[PBEsol] RhCu [Pmmn]: theoretical density = 10.94 g/cm³, avg. NN distance r_NN = 2.564 Å, cell parameter a = 2.650 Å, unit-cell edge length b = 3.669 Å, lattice constant c = 5.195 Å, Rh-site bond length averaged over the 12 nearest neighbours = 2.619 Å
[PBEsol] HfNiGe [F4̄3m]: theoretical density = 10.64 g/cm³, avg. NN distance r_NN = 2.504 Å, cell parameter a = 5.783 Å, Ge-site bond length averaged over the 4 nearest neighbours = 2.504 Å